Computed values

Calculations on non-crystalline Si0.44Al0.4Ta0.16O1.88 with HSE06 (remark: a learned potential made the glass) yield a calculated gap with tail states of 5.103 eV. Calculations on amorphous Al71Si16Ba8Sr5 oxide with r2SCAN+rVV10 (remark: a learned potential made the glass) yield a mean Born charge (Al) of 2.66 e, a mean Born charge (Ba) of 2.64 e, a mean Born charge (O) of -1.80 e, a mean Born charge (Si) of 3.08 e and a mean Born charge (Sr) of 2.47 e. With r2SCAN+rVV10, we obtain for non-crystalline Si0.75Na0.25O1.63 (remark: a learned potential made the glass) an electronic dielectric constant of 2.24 and a static dielectric constant of 5.36. With r2SCAN+rVV10, we obtain for non-crystalline Si0.52La0.25Mg0.23O1.65 (remark: a learned potential made the glass; this method failed its lab check; its conductivities tend to be low) a Allen-Feldman thermal conductivity at 300 K of 0.734 W/(m K) and a thermal diffusivity at 300 K of 0.355 mm²/s. Calculations on non-crystalline Ge0.06Sb0.06Te0.88 with r2SCAN+rVV10 (remark: a learned potential made the glass) yield a density of 5.74 g/cm³. Calculations on amorphous Si59Al41 oxide with r2SCAN (remark: a learned potential made the glass) yield a formation energy of -2.962 eV/atom. Calculations on non-crystalline Si0.15Sb0.23Se0.54S0.08 with r2SCAN with HSE06's shift (remark: a learned potential made the glass) yield a refractive index at 1550 nm of 2.594. With r2SCAN+D3, we obtain for non-crystalline Ge0.11Sb0.2Se0.511S0.179 (remark: a learned potential made the glass) a formation energy of -0.152 eV/atom. Calculations on Sb on Hf's site in amorphous HfSiO4 (mean over sites) with HSE06 (remark: this method failed its lab check; a learned potential made the glass) yield an effective correlation energy U (charge 0) of -0.72 eV. Calculations on non-crystalline Ge0.08Sb0.22S0.7 with r2SCAN+rVV10 (remark: a learned potential made the glass) yield a density of 3.31 g/cm³. Calculations on a-Fe0.67B0.33 with r2SCAN (remark: a learned potential made the glass) yield a density of 7.07 g/cm³. Calculations on non-crystalline Ge0.24As0.39Se0.37 with r2SCAN with HSE06's shift (remark: a learned potential made the glass) yield a refractive index at 1550 nm of 3.315.